HSE run on rock-salt MgO, complex formed by B on the Mg site and Na on the Mg site, charge +1, spin 1/2, about C1 symmetry, nucleus: Mg with 6 O at 2.05 to 2.15 Å, 2.15 Å from the atom with the most spin (remark: the isotropic part lacks core polarization) finished: ²⁵Mg principal hyperfine coupling constant of smallest magnitude = 1.43 MHz, intermediate-magnitude principal value of the ²⁵Mg hyperfine tensor = 2.22 MHz, ²⁵Mg HFC principal component A_ii (largest in magnitude) = 2.24 MHz